Computed values

At the RPBE level, Cl diffusion along the coincidence interface of Rh(111) with N-terminated TiN(111) (matched at 16:13 surface cells, rotated by 13.9°, TiN strained by -0.4% and -0.4%) (remark: the same calculation in r2SCAN missed its lab check; an idealized interface) shows an Em of the substitutional Cl–Rh vacancy pair along [-101] of 1.67 eV and an Em of the substitutional Cl–Rh vacancy pair along [1-21] of 1.67 eV.